DFT results

crystal; symmetry; case; theory; remark; result
Sr2NbN3(001); #15; 6.2 Å film; PET-MAD-S 1.6 (machine-learned potential); -; specific surface energy 1.04 J/m2
Nb6Ru7(10-11); #166; 13.1 Å film; LDA; -; electronic DOS in a window of about ±0.2 eV centered on the Fermi energy 1.020 states/eV per atom
Si8Ge3Sn5; P1; As substituting for Sn (next to 1 Ge and 3 Si), 1 in 10; r²SCAN; -; "lattice parameter a 4.138 Å; unit-cell parameter b 9.136 Å; unit-cell parameter c 10.85 Å; average of the 4 shortest interatomic distances from the doping site 2.510 Å; atomic volume change ΔΩ/Ω0 -1.061 %"
Mg11ZnSc; C2/m; -; MS1; -; electronic DOS in a window of about ±0.4 eV centered on the Fermi energy 0.426 states/eV per atom
Ag3TaSSe3; #160; Mg dopant on an Ag site, 1 in 12; r2SCAN+rVV10; -; "total spin moment per cell 1 Bohr magnetons; largest on-site spin moment 0.333 Bohr magnetons"
CaCu2O3; Pmmn; N substituting for O (4-fold site), 1 in 24; GGA-PBEsol; -; energy of substitution 3.85 eV
Pd2NiTe4; #12; Mn dopant on a Pd site, 1 in 8; GGA-PBEsol; -; energy of substitution 0.69 eV
Fe3Pd2; #123; -; GGA-PBEsol; -; ΔHf 0.01 eV per atom
Ta2W2VC5; #139; -; PET-OMAD-S (machine-learned potential); -; atomic volume 10.3 Å³ per atom
YNb2O6(010); #12; 5.7 Å film; r2SCAN+D3(BJ); -; vacuum work function 3.06 eV
stannite-type Cu2HgSiTe4; -; Re dopant on a Hg site, 1 in 5; optB88-vdW; doubtful; "total spin moment per cell 0.496 Bohr magnetons; largest on-site spin moment 0.194 Bohr magnetons"
Sr2PbSnO; #123; -; r²SCAN; -; ΔHf -1.33 eV per atom